DFT results

## Ca<sub>3</sub>Li<sub>4</sub>Si<sub>4</sub> (Immm)
r2SCAN+rVV10 results
energy of formation: -0.35 eV per atom

## Be<sub>2</sub>CaN<sub>2</sub> (P-3m1)
HSE results
calculated least direct gap: 4.23 eV

## chalcopyrite cadmium germanium phosphide, start: r²SCAN
GW (G0W0@r2SCAN) results
calculated band gap: 1.65 eV
lab value: band gap = 1.8 eV

## potassium hexafluoroantimonate (R-3)
r²SCAN results
electronic permittivity: 2.06